{"formula": "3C-SiC", "sg": "F-43m", "case": "vacancy of C next to a vacancy of C, 3C polytype, charge +1, spin 1/2, about Cs symmetry", "xc": "HSE06", "total carbon spin population [electrons]": 0.35, "total silicon spin population [electrons]": 0.65}